Simulation summary

* chlorinated α-Al2O3(0001), with 5.1 terminal Cl and 5.1 bridging OH per nm², surface O atom (bonded to 3 Al; 2.8 Å below the surface's top heavy atom; one of 14 alike): r2SCAN+rVV10 minimum O–Al bond length 1.75 Å, largest bonded O–Al distance 1.86 Å